Relaxed structures from a DFT study of interstitial H near the interface of HfO2 on Ga-terminated GaAs(001)

They can include metastable forms and reference structures, such as a clean host or a free molecule. Learned potentials proposed many of the starting structures, and made any amorphous part.

A periodic cell (As40Ga48H3Hf38O87, net moment 1 μB), relaxed in r2SCAN:
216
Lattice="11.3358 0 0 0 11.3358 0 0.2078 -0.655 27.7449" pbc="T T T"
Ga 8.301 0.368 0.234
Ga 5.519 8.323 0.236
Ga 3.358 10.866 0.193
Ga 5.911 2.688 0.432
Ga 11.067 3.063 0.367
Ga 2.514 5.545 0.447
Ga 0.393 8.165 0.571
Ga 8.681 5.592 0.761
As 7.19 9.784 1.541
As 4.339 1.288 1.649
As 9.945 1.38 1.731
As 4.211 6.877 1.73
As 1.664 9.83 1.749
As 1.347 4.074 1.895
As 7.156 4.158 1.929
As 10.12 7.044 2.007
Ga 0.112 11.249 3.076
Ga 5.792 11.184 3.077
Ga 2.919 2.663 3.154
Ga 5.699 5.611 3.216
Ga 2.908 8.332 3.217
Ga 8.585 8.529 3.174
Ga 8.602 2.724 3.268
Ga 0.099 5.558 3.392
As 4.339 9.792 4.548
As 1.468 1.3 4.577
As 7.168 1.283 4.582
As 4.296 4.153 4.59
As 7.159 7.045 4.58
As 10.035 9.888 4.591
As 9.97 4.14 4.71
As 1.534 6.987 4.719
Ga 8.595 -0.078 6.038
Ga 5.792 2.789 5.967
Ga 8.538 5.603 6.044
Ga 0.065 8.425 6.041
Ga 5.747 8.43 6.025
Ga 2.842 11.155 5.961
Ga 0.086 2.713 6.052
Ga 2.94 5.557 6.087
H 5.44 0.17 6.358
As 4.492 1.138 7.258
As 1.518 4.114 7.446
As 9.99 6.991 7.439
As 7.187 9.814 7.444
As 10.013 1.312 7.484
As 7.157 4.168 7.486
As 4.364 6.993 7.476
As 1.478 9.806 7.494
Ga 2.986 2.723 8.824
Ga 0.079 5.543 8.812
Ga 8.576 8.394 8.847
Ga 0.072 -0.103 8.928
Ga 5.804 -0.137 8.929
Ga 8.601 2.733 8.898
Ga 5.756 5.591 8.928
Ga 2.923 8.385 8.902
As 1.585 1.326 10.254
As 7.182 1.308 10.328
As 4.339 4.139 10.308
As 10.025 4.179 10.295
As 1.492 6.899 10.256
As 7.181 7.029 10.322
As 4.358 9.818 10.318
As 9.928 9.808 10.295
Ga 0.212 2.786 11.636
Ga 11.346 8.308 11.585
Ga 2.967 -0.066 11.72
Ga 5.769 2.738 11.72
Ga 8.605 5.613 11.712
Ga 8.491 -0.176 11.807
Ga 2.893 5.515 11.753
Ga 5.773 8.444 11.776
As 10.105 1.34 12.912
As 1.503 9.692 12.865
As 7.176 4.223 13.129
As 4.331 6.993 13.08
As 4.385 1.364 13.192
As 9.959 7.008 13.178
As 1.52 4.1 13.261
As 7.059 9.792 13.37
Ga 11.179 10.874 14.081
Ga 8.603 2.632 14.246
Ga 2.77 8.295 14.408
Ga 5.574 5.481 14.5
Ga 0.267 5.818 14.494
Ga 6 0.309 14.722
Ga 3.26 2.974 14.659
Ga 8.7 8.491 14.719
O 7.576 1.276 14.912
O 9.824 9.945 14.958
O 1.62 6.977 15.073
O 4.287 4.379 15.326
H 3.311 9.274 15.482
O 0.599 -0.161 15.744
O 9.054 2.969 16.037
O 3.129 1.992 16.172
O 5.932 6.08 16.211
O 11.119 5.41 16.261
O 8.201 7.8 16.394
O 5.846 0.789 16.531
O 10.862 8.081 16.506
O 5.457 9.09 16.828
Hf 1.687 0.887 17.047
Hf 7.851 1.453 17.015
Hf 10.496 10.164 16.961
Hf 1.363 6.969 17.137
O 8.779 -0.205 17.205
O 0.772 2.733 17.152
O 3.432 7.236 17.156
O 3.364 -0.242 17.282
Hf 10.415 3.804 17.287
Hf 4.22 5.239 17.278
Hf 6.394 7.575 17.51
O 2.19 5.113 17.63
O 1.633 8.965 17.76
Hf 9.696 7.33 17.931
Hf 3.728 9.227 17.858
Hf 4.582 1.404 18.008
O 11.388 0.259 18.197
O 4.075 3.47 18.289
O 9.245 5.303 18.299
O 6.59 2.044 18.604
O 9.202 2.314 18.552
O 5.32 6.085 18.729
O 10.29 9.152 18.762
Hf 1.969 3.535 18.869
O 0.183 6.913 18.881
O 7.888 7.825 18.934
O 2.477 1.524 18.982
O 11.263 3.869 19.195
O 4.953 0.084 19.426
O 5.004 8.495 19.354
Hf 0.873 8.962 19.671
Hf 10.586 1.121 19.845
O 2.532 7.334 20.046
O 2.727 10.065 20.009
Hf 9.619 4.71 20.189
Hf 7.654 2.124 20.306
O 8.816 0.446 20.428
O 2.279 4.595 20.576
Hf 4.506 6.762 20.559
O 0.216 10.734 20.663
O 7.71 4.122 20.84
Hf 4.873 10.007 20.816
Hf 7.918 8.057 20.881
O 0.798 1.876 21.042
Hf 2.319 0.438 21.113
O 9.722 2.745 21.075
O 9.264 6.544 21.093
O 5.032 4.761 21.302
O 6.763 9.696 21.339
O 6.432 6.813 21.36
O 11.147 5.085 21.54
Hf 1.441 6.388 21.488
O 0.447 8.176 21.521
O 9.247 9.405 21.64
O 3.501 2.177 21.698
O 6.745 1.179 21.832
O 4.367 8.348 21.974
O 4.121 -0.096 22.197
Hf 3.396 4.062 22.228
Hf 8.076 -0.366 22.292
Hf 11.257 3.12 22.444
Hf 6.677 4.962 22.433
O 3.221 6.217 22.428
Hf 11.073 9.866 22.628
O 1.612 10.767 22.741
Hf 10.036 6.316 23.086
O 9.91 0.205 23.152
O 1.633 3.89 23.214
O 7.977 6.275 23.332
Hf 4.711 1.464 23.387
O 9.902 4.244 23.54
O 0.685 6.425 23.523
O 6.364 3.076 23.573
O 10.111 8.322 23.733
Hf 4.158 7.646 23.861
O 0.34 1.977 24.022
O 5.559 5.657 24.049
O 7.689 10.282 24.116
O 3.909 3.421 24.19
O 2.987 1.121 24.508
O 2.292 8.305 24.528
O 4.355 9.77 24.451
O 6.052 8.015 24.56
Hf 2.422 10.395 24.683
O 5.901 0.719 24.833
O 11.501 10.234 24.773
Hf 10.558 0.716 25.145
Hf 1.922 2.927 25.076
O 3.339 6.136 25.238
O 9.138 2.164 25.306
Hf 7.129 2.367 25.325
O 9.625 6.288 25.286
Hf 7.397 6.542 25.29
Hf 6.175 9.868 25.305
Hf 1.392 6.581 25.413
O 7.758 4.406 25.516
Hf 9.856 4.257 25.566
O 0.61 4.578 25.575
Hf 9.892 8.804 25.629
Hf 4.749 4.706 25.686
O 7.987 8.355 26.137
O 0.518 1.804 26.453
O 9.578 10.683 26.474
O 5.729 3.073 26.642
O 11.418 7.925 26.55
O 2.467 10.63 26.605
O 3.092 3.876 26.651
O 5.853 6.246 26.69
O 7.299 0.923 27.206
O 5.084 9.27 27.173
H 8.229 5.926 27.487
O 1.759 6.303 27.518
O 10.03 3.74 27.575

A periodic cell (As40Ga48H3Hf38O87, charge +1), relaxed in r2SCAN:
216
Lattice="11.3358 0 0 0 11.3358 0 0.2078 -0.655 27.7449" pbc="T T T"
Ga 8.318 0.347 0.221
Ga 5.518 8.289 0.212
Ga 3.354 10.839 0.167
Ga 5.914 2.66 0.412
Ga 11.08 3.055 0.351
Ga 2.526 5.532 0.438
Ga 0.404 8.15 0.562
Ga 8.686 5.576 0.755
As 7.219 9.717 1.486
As 4.338 1.265 1.633
As 9.964 1.366 1.726
As 4.217 6.873 1.745
As 1.672 9.817 1.746
As 1.36 4.059 1.892
As 7.145 4.143 1.921
As 10.135 7.02 2
Ga 5.764 11.062 2.959
Ga 2.914 2.63 3.146
Ga 0.138 11.24 3.073
Ga 8.644 2.766 3.228
Ga 5.72 5.616 3.216
Ga 2.911 8.335 3.228
Ga 8.606 8.505 3.161
Ga 0.113 5.543 3.385
As 7.356 1.024 4.374
As 1.487 1.284 4.589
As 4.27 4.172 4.577
As 7.17 7.046 4.577
As 4.362 9.798 4.565
As 10.077 9.849 4.579
As 9.983 4.134 4.724
As 1.535 6.982 4.719
H 6.308 1.772 5.21
Ga 2.908 -0.139 5.986
Ga 8.553 5.621 6.032
Ga 5.754 8.415 6.025
Ga 0.102 2.701 6.057
Ga 2.921 5.577 6.104
Ga 0.095 8.419 6.054
Ga 8.677 11.172 6.078
Ga 5.476 3.038 6.328
As 9.985 7.009 7.445
As 7.165 9.823 7.439
As 4.296 1.278 7.463
As 10.017 1.317 7.489
As 1.505 4.124 7.459
As 7.193 4.213 7.539
As 4.361 7.001 7.485
As 1.508 9.824 7.487
Ga 0.066 5.556 8.827
Ga 0.078 -0.106 8.93
Ga 5.776 -0.092 8.88
Ga 2.924 2.741 8.89
Ga 8.605 2.712 8.938
Ga 2.92 8.397 8.916
Ga 8.562 8.412 8.864
Ga 5.745 5.628 8.972
As 1.551 1.327 10.288
As 7.164 1.299 10.324
As 4.327 4.147 10.318
As 10.018 4.187 10.304
As 1.487 6.908 10.259
As 7.178 7.052 10.345
As 4.365 9.841 10.298
As 9.926 9.816 10.296
Ga 11.34 8.313 11.59
Ga 2.969 -0.065 11.726
Ga 5.76 2.736 11.726
Ga 0.191 2.796 11.663
Ga 8.597 5.618 11.726
Ga 8.48 -0.176 11.814
Ga 2.88 5.523 11.764
Ga 5.76 8.469 11.783
As 10.087 1.342 12.919
As 1.499 9.696 12.862
As 7.165 4.225 13.127
As 4.323 7.003 13.073
As 4.377 1.366 13.195
As 9.954 7.014 13.178
As 1.51 4.108 13.268
As 7.053 9.799 13.377
Ga 11.175 10.878 14.081
Ga 8.589 2.637 14.253
Ga 2.765 8.299 14.41
Ga 5.565 5.49 14.496
Ga 0.258 5.826 14.5
Ga 5.99 0.311 14.733
Ga 3.252 2.979 14.662
Ga 8.697 8.494 14.722
O 7.562 1.281 14.912
O 9.819 9.948 14.951
O 1.618 6.98 15.068
O 4.278 4.387 15.316
H 3.315 9.287 15.468
O 0.597 -0.163 15.74
O 9.047 2.97 16.037
O 3.127 1.988 16.166
O 5.928 6.084 16.203
O 11.111 5.413 16.261
O 8.198 7.798 16.388
O 5.842 0.785 16.537
O 10.861 8.082 16.498
O 5.453 9.094 16.83
Hf 1.685 0.884 17.044
Hf 7.847 1.45 17.018
Hf 10.492 10.163 16.96
O 0.772 2.732 17.143
Hf 1.364 6.97 17.136
O 8.775 -0.208 17.2
O 3.432 7.239 17.151
O 3.364 -0.243 17.283
Hf 10.413 3.799 17.286
Hf 4.22 5.24 17.274
Hf 6.391 7.577 17.507
O 2.19 5.113 17.622
O 1.632 8.965 17.757
Hf 9.697 7.323 17.922
Hf 3.726 9.228 17.866
Hf 4.579 1.402 18.015
O 11.386 0.257 18.192
O 4.074 3.469 18.281
O 9.247 5.298 18.297
O 6.589 2.037 18.608
O 9.201 2.31 18.551
O 5.321 6.084 18.723
O 10.288 9.147 18.757
Hf 1.97 3.534 18.86
O 0.184 6.912 18.875
O 7.891 7.82 18.926
O 2.475 1.522 18.979
O 11.265 3.862 19.192
O 4.942 0.089 19.44
O 5.011 8.493 19.354
Hf 0.87 8.955 19.666
Hf 10.588 1.116 19.844
O 2.538 7.324 20.039
O 2.729 10.054 20.003
Hf 9.622 4.704 20.186
Hf 7.654 2.118 20.307
O 8.817 0.441 20.427
O 2.279 4.584 20.572
Hf 4.511 6.758 20.553
O 0.218 10.726 20.658
O 7.715 4.116 20.834
Hf 4.879 9.999 20.818
Hf 7.925 8.053 20.871
O 0.803 1.865 21.042
Hf 2.326 0.43 21.103
O 9.726 2.739 21.074
O 9.268 6.538 21.091
O 5.035 4.755 21.293
O 6.769 9.689 21.339
O 6.439 6.809 21.356
O 11.152 5.079 21.538
Hf 1.449 6.38 21.483
O 0.452 8.167 21.518
O 9.253 9.401 21.633
O 3.512 2.165 21.692
O 6.744 1.172 21.837
O 4.373 8.34 21.974
O 4.12 -0.111 22.204
Hf 3.401 4.052 22.215
Hf 8.081 -0.373 22.287
Hf 11.265 3.113 22.438
Hf 6.682 4.962 22.419
O 3.227 6.207 22.424
Hf 11.078 9.856 22.62
O 1.615 10.759 22.735
O 9.916 0.199 23.148
Hf 10.044 6.308 23.078
O 1.642 3.88 23.213
O 7.986 6.262 23.329
Hf 4.721 1.452 23.377
O 9.911 4.236 23.54
O 0.692 6.415 23.522
O 6.375 3.076 23.571
O 10.114 8.31 23.725
Hf 4.17 7.632 23.857
O 0.347 1.97 24.02
O 5.567 5.652 24.042
O 7.702 10.272 24.115
O 3.918 3.408 24.182
O 2.997 1.11 24.507
O 2.305 8.291 24.524
O 4.367 9.76 24.455
O 6.062 8.005 24.561
Hf 2.432 10.384 24.665
O 5.914 0.713 24.828
O 11.505 10.218 24.765
Hf 10.566 0.702 25.131
Hf 1.932 2.912 25.067
O 3.35 6.117 25.235
O 9.148 2.151 25.31
Hf 7.142 2.361 25.307
O 9.632 6.281 25.289
Hf 7.407 6.531 25.28
Hf 6.19 9.86 25.298
Hf 1.405 6.569 25.404
O 7.768 4.398 25.522
Hf 9.868 4.248 25.559
O 0.621 4.567 25.581
Hf 9.904 8.786 25.621
Hf 4.76 4.685 25.668
O 7.997 8.345 26.134
O 0.53 1.79 26.449
O 11.43 7.91 26.549
O 9.596 10.667 26.475
O 5.744 3.053 26.639
O 2.455 10.613 26.596
O 3.109 3.861 26.654
O 5.86 6.223 26.686
O 7.304 0.89 27.211
O 5.087 9.25 27.179
H 8.22 5.92 27.507
O 1.781 6.296 27.521
O 10.035 3.725 27.578

A periodic cell (As40Ga48H3Hf38O87, charge +1), relaxed in r2SCAN:
216
Lattice="11.3358 0 0 0 11.3358 0 0.2078 -0.655 27.7449" pbc="T T T"
Ga 8.299 0.367 0.218
Ga 5.52 8.323 0.213
Ga 3.36 10.865 0.17
Ga 5.91 2.686 0.412
Ga 11.059 3.065 0.353
Ga 2.513 5.551 0.431
Ga 0.392 8.169 0.555
Ga 8.677 5.591 0.75
As 7.192 9.781 1.526
As 4.338 1.286 1.632
As 9.926 1.387 1.725
As 4.207 6.898 1.721
As 1.663 9.836 1.735
As 1.343 4.079 1.877
As 7.15 4.156 1.918
As 10.118 7.046 1.994
Ga 5.793 11.181 3.042
Ga 0.098 11.252 3.038
Ga 2.915 2.666 3.117
Ga 5.698 5.625 3.182
Ga 2.902 8.347 3.21
Ga 8.586 8.53 3.156
Ga 8.586 2.729 3.264
Ga 0.099 5.56 3.37
As 1.458 1.299 4.534
As 4.36 9.807 4.547
As 7.157 1.256 4.581
As 4.3 4.157 4.55
As 7.162 7.043 4.563
As 10.043 9.886 4.572
As 9.97 4.14 4.694
As 1.537 6.986 4.704
Ga 5.805 2.793 5.915
Ga 2.833 11.155 5.905
Ga 8.63 -0.066 6.017
Ga 0.089 2.71 6.023
Ga 8.539 5.598 6.025
Ga 0.076 8.428 6.023
Ga 5.732 8.401 6.005
Ga 2.945 5.55 6.059
As 4.122 1.512 7.167
As 1.485 4.147 7.425
As 9.992 6.992 7.416
As 7.224 9.779 7.393
As 10.035 1.31 7.472
As 7.16 4.149 7.464
As 4.368 6.972 7.462
As 1.5 9.811 7.475
H 4.982 0.603 8.05
Ga 11.399 5.558 8.808
Ga 0.083 -0.114 8.915
Ga 8.629 2.737 8.869
Ga 2.895 2.796 8.866
Ga 5.766 5.575 8.91
Ga 2.922 8.36 8.872
Ga 8.6 8.369 8.853
Ga 6.08 10.932 9.162
As 1.497 6.894 10.248
As 1.578 1.316 10.257
As 4.346 4.135 10.298
As 10.029 4.175 10.291
As 7.184 7.012 10.314
As 4.344 9.772 10.339
As 9.939 9.803 10.289
As 7.237 1.325 10.351
Ga 0.213 2.783 11.64
Ga 11.353 8.3 11.582
Ga 2.978 -0.056 11.732
Ga 5.755 2.721 11.727
Ga 2.897 5.506 11.747
Ga 8.61 5.603 11.713
Ga 8.531 -0.19 11.845
Ga 5.788 8.406 11.804
As 10.129 1.339 12.931
As 1.517 9.683 12.85
As 7.176 4.209 13.117
As 4.33 6.969 13.084
As 4.389 1.352 13.201
As 9.965 7.001 13.17
As 1.524 4.099 13.254
As 7.072 9.777 13.374
Ga 11.202 10.86 14.085
Ga 8.602 2.624 14.247
Ga 2.779 8.289 14.411
Ga 5.582 5.466 14.505
Ga 0.272 5.816 14.492
Ga 6.008 0.291 14.733
Ga 3.255 2.974 14.661
Ga 8.721 8.478 14.73
O 7.582 1.26 14.9
O 9.835 9.939 14.946
O 1.621 6.981 15.064
O 4.289 4.371 15.32
H 3.335 9.287 15.453
O 0.616 -0.18 15.743
O 9.05 2.967 16.029
O 3.131 1.979 16.158
O 11.126 5.399 16.248
O 5.936 6.074 16.207
O 8.201 7.792 16.39
O 5.852 0.783 16.529
O 10.857 8.072 16.499
O 5.454 9.088 16.826
Hf 1.692 0.88 17.048
Hf 7.858 1.446 17.014
Hf 10.502 10.158 16.962
O 0.777 2.727 17.142
Hf 1.363 6.966 17.136
O 3.432 7.237 17.144
O 8.784 -0.214 17.192
O 3.373 -0.246 17.279
Hf 10.419 3.796 17.282
Hf 4.221 5.236 17.276
Hf 6.392 7.574 17.51
O 2.192 5.111 17.625
O 1.632 8.964 17.751
Hf 9.695 7.326 17.933
Hf 3.727 9.224 17.865
Hf 4.588 1.399 18.009
O 11.389 0.256 18.189
O 4.076 3.465 18.279
O 9.25 5.299 18.289
O 9.209 2.306 18.538
O 6.597 2.039 18.598
O 5.318 6.084 18.722
O 10.294 9.149 18.759
Hf 1.971 3.531 18.865
O 0.185 6.908 18.874
O 7.888 7.829 18.929
O 2.482 1.519 18.976
O 11.266 3.866 19.186
O 4.958 0.084 19.428
O 5.012 8.494 19.351
Hf 0.879 8.96 19.667
Hf 10.587 1.116 19.841
O 2.533 7.335 20.035
O 2.732 10.062 19.998
Hf 9.621 4.708 20.182
Hf 7.655 2.121 20.304
O 8.816 0.443 20.42
O 2.281 4.594 20.567
Hf 4.506 6.761 20.555
O 0.222 10.732 20.655
O 7.713 4.121 20.831
Hf 4.878 10.005 20.816
Hf 7.919 8.057 20.877
O 0.802 1.875 21.033
Hf 2.322 0.436 21.105
O 9.723 2.742 21.064
O 9.268 6.545 21.08
O 5.032 4.759 21.293
O 6.765 9.693 21.346
O 6.432 6.812 21.351
O 11.149 5.083 21.531
Hf 1.443 6.385 21.479
O 0.448 8.173 21.514
O 9.25 9.406 21.632
O 3.503 2.175 21.691
O 6.748 1.179 21.83
O 4.366 8.347 21.969
O 4.12 -0.099 22.194
Hf 3.397 4.061 22.219
Hf 8.081 -0.366 22.288
Hf 11.258 3.117 22.436
Hf 6.678 4.963 22.421
O 3.222 6.216 22.419
Hf 11.075 9.864 22.62
O 1.614 10.766 22.734
O 9.917 0.211 23.138
Hf 10.038 6.316 23.074
O 1.634 3.888 23.206
O 7.979 6.275 23.319
Hf 4.711 1.462 23.379
O 9.903 4.244 23.53
O 0.686 6.422 23.514
O 6.362 3.08 23.564
O 10.112 8.319 23.724
Hf 4.161 7.645 23.854
O 0.343 1.978 24.018
O 5.562 5.661 24.04
O 7.71 10.282 24.119
O 3.909 3.421 24.183
O 4.357 9.77 24.448
O 2.99 1.12 24.504
O 6.058 8.018 24.546
O 2.293 8.304 24.519
Hf 2.424 10.394 24.67
O 5.908 0.717 24.82
O 11.498 10.232 24.764
Hf 10.558 0.715 25.132
Hf 1.923 2.927 25.067
O 3.34 6.133 25.23
O 9.139 2.164 25.299
Hf 7.132 2.369 25.307
O 9.623 6.29 25.279
Hf 7.399 6.542 25.275
Hf 6.184 9.87 25.292
Hf 1.393 6.584 25.4
O 7.758 4.409 25.509
Hf 9.858 4.258 25.553
O 0.612 4.578 25.571
Hf 9.888 8.804 25.617
Hf 4.751 4.704 25.671
O 7.983 8.355 26.137
O 0.515 1.802 26.449
O 11.415 7.926 26.541
O 9.583 10.682 26.473
O 5.732 3.071 26.631
O 3.098 3.877 26.648
O 2.457 10.628 26.597
O 5.853 6.248 26.682
O 7.295 0.917 27.198
O 5.089 9.275 27.166
H 8.214 5.931 27.493
O 1.763 6.31 27.51
O 10.026 3.742 27.568

A periodic cell (As40Ga48H3Hf38O87, charge +1), relaxed in r2SCAN:
216
Lattice="11.3358 0 0 0 11.3358 0 0.2078 -0.655 27.7449" pbc="T T T"
Ga 8.342 0.365 0.222
Ga 5.54 8.308 0.219
Ga 3.38 10.856 0.173
Ga 5.933 2.68 0.417
Ga 11.081 3.053 0.363
Ga 2.525 5.524 0.429
Ga 0.408 8.156 0.564
Ga 8.697 5.579 0.763
As 7.261 9.757 1.493
As 4.357 1.279 1.639
As 4.236 6.844 1.714
As 1.679 9.833 1.746
As 9.958 1.377 1.754
As 1.367 4.059 1.898
As 7.172 4.142 1.931
As 10.146 7.027 2.007
Ga 5.909 11.21 2.969
Ga 0.118 11.228 3.085
Ga 2.956 2.669 3.155
Ga 5.717 5.586 3.216
Ga 2.878 8.267 3.161
Ga 8.615 8.51 3.167
Ga 8.602 2.72 3.287
Ga 0.12 5.545 3.391
As 4.589 9.599 4.338
As 1.458 1.332 4.578
As 7.164 1.259 4.603
As 4.317 4.138 4.603
As 7.194 7.013 4.576
As 10.04 9.881 4.595
As 9.975 4.144 4.714
As 1.548 6.977 4.736
H 3.7 10.596 5.097
Ga 8.614 -0.082 6.045
Ga 5.764 2.733 5.991
Ga 0.058 8.419 6.033
Ga 0.068 2.739 6.075
Ga 2.955 5.542 6.098
Ga 8.548 5.583 6.061
Ga 5.823 8.359 6.075
Ga 2.612 0.157 6.348
As 9.981 7.004 7.448
As 7.181 9.84 7.445
As 10.009 1.318 7.498
As 4.373 1.353 7.474
As 1.513 4.13 7.466
As 7.147 4.144 7.482
As 4.359 6.99 7.49
As 1.438 9.779 7.558
Ga 0.069 5.558 8.832
Ga 5.764 -0.107 8.889
Ga 8.592 2.737 8.917
Ga 2.953 2.769 8.897
Ga 5.759 5.582 8.933
Ga 8.56 8.408 8.868
Ga 11.368 -0.09 8.984
Ga 2.942 8.384 8.95
As 1.566 1.338 10.283
As 7.166 1.301 10.316
As 4.338 4.161 10.337
As 10.018 4.187 10.304
As 1.486 6.905 10.273
As 7.173 7.028 10.326
As 4.367 9.841 10.32
As 9.903 9.808 10.325
Ga 11.341 8.314 11.605
Ga 2.966 -0.058 11.737
Ga 5.768 2.732 11.728
Ga 0.196 2.799 11.662
Ga 8.601 5.619 11.724
Ga 8.465 -0.167 11.826
Ga 2.884 5.526 11.78
Ga 5.772 8.452 11.782
As 10.089 1.345 12.918
As 1.5 9.701 12.871
As 7.171 4.225 13.129
As 4.329 7.005 13.084
As 4.381 1.369 13.201
As 9.954 7.013 13.185
As 1.511 4.107 13.276
As 7.05 9.795 13.383
Ga 11.175 10.884 14.086
Ga 8.595 2.638 14.257
Ga 2.77 8.304 14.418
Ga 5.574 5.489 14.502
Ga 0.262 5.829 14.507
Ga 5.993 0.311 14.739
Ga 3.257 2.983 14.668
Ga 8.701 8.498 14.727
O 7.569 1.28 14.915
O 9.821 9.952 14.958
O 1.623 6.983 15.072
O 4.285 4.389 15.322
H 3.32 9.293 15.475
O 0.6 -0.156 15.744
O 9.053 2.971 16.041
O 3.135 1.992 16.173
O 5.937 6.086 16.209
O 11.117 5.418 16.269
O 8.205 7.801 16.394
O 5.848 0.789 16.543
O 10.868 8.087 16.503
O 5.46 9.097 16.834
Hf 1.692 0.887 17.049
Hf 7.854 1.453 17.023
Hf 10.498 10.167 16.966
O 0.778 2.735 17.148
Hf 1.371 6.974 17.141
O 8.78 -0.205 17.207
O 3.44 7.243 17.155
O 3.371 -0.239 17.288
Hf 10.419 3.802 17.291
Hf 4.227 5.245 17.279
Hf 6.399 7.582 17.512
O 2.197 5.117 17.625
O 1.64 8.969 17.761
Hf 9.705 7.327 17.926
Hf 3.733 9.232 17.871
Hf 4.586 1.408 18.019
O 11.393 0.261 18.198
O 4.082 3.474 18.287
O 9.255 5.302 18.302
O 6.597 2.043 18.612
O 9.209 2.314 18.555
O 5.329 6.089 18.728
O 10.296 9.15 18.762
Hf 1.977 3.538 18.864
O 0.193 6.916 18.88
O 7.899 7.825 18.931
O 2.482 1.527 18.983
O 11.273 3.866 19.197
O 4.95 0.095 19.445
O 5.022 8.499 19.358
Hf 0.879 8.961 19.67
Hf 10.598 1.122 19.849
O 2.548 7.33 20.043
O 2.739 10.058 20.008
Hf 9.632 4.71 20.191
Hf 7.664 2.124 20.31
O 8.827 0.448 20.432
O 2.288 4.59 20.575
Hf 4.521 6.764 20.558
O 0.229 10.732 20.663
O 7.724 4.122 20.838
Hf 4.89 10.005 20.823
Hf 7.936 8.06 20.876
O 0.813 1.871 21.047
Hf 2.338 0.436 21.107
O 9.736 2.746 21.079
O 9.279 6.545 21.094
O 5.046 4.761 21.297
O 6.779 9.696 21.346
O 6.449 6.816 21.36
O 11.163 5.086 21.542
Hf 1.46 6.387 21.487
O 0.462 8.172 21.523
O 9.264 9.407 21.638
O 3.524 2.171 21.695
O 6.754 1.178 21.84
O 4.382 8.347 21.979
O 4.132 -0.105 22.208
Hf 3.411 4.057 22.217
Hf 8.094 -0.366 22.291
Hf 11.276 3.12 22.442
Hf 6.693 4.967 22.423
O 3.238 6.213 22.429
Hf 11.09 9.863 22.624
O 1.628 10.765 22.739
O 9.93 0.207 23.149
Hf 10.055 6.315 23.082
O 1.653 3.887 23.216
O 7.998 6.267 23.332
Hf 4.735 1.459 23.379
O 9.924 4.244 23.545
O 0.703 6.422 23.526
O 6.388 3.084 23.573
O 10.126 8.318 23.73
Hf 4.182 7.64 23.861
O 0.36 1.977 24.024
O 5.579 5.66 24.047
O 7.721 10.28 24.122
O 3.931 3.416 24.184
O 3.009 1.117 24.511
O 2.316 8.299 24.528
O 4.379 9.766 24.461
O 6.077 8.015 24.558
Hf 2.445 10.391 24.672
O 5.927 0.719 24.83
O 11.519 10.226 24.769
Hf 10.578 0.711 25.134
Hf 1.945 2.918 25.069
O 3.361 6.126 25.243
O 9.16 2.161 25.311
Hf 7.154 2.369 25.311
O 9.643 6.29 25.294
Hf 7.42 6.54 25.282
Hf 6.206 9.867 25.3
Hf 1.415 6.577 25.407
O 7.781 4.407 25.526
Hf 9.88 4.256 25.565
O 0.633 4.576 25.584
Hf 9.914 8.796 25.624
Hf 4.772 4.696 25.672
O 8.006 8.354 26.14
O 0.536 1.795 26.458
O 9.613 10.678 26.476
O 5.755 3.065 26.64
O 3.117 3.859 26.649
O 11.441 7.919 26.552
O 2.474 10.619 26.604
O 5.876 6.239 26.689
O 7.319 0.903 27.213
O 5.107 9.263 27.183
H 8.237 5.926 27.514
O 1.788 6.301 27.526
O 10.048 3.732 27.583
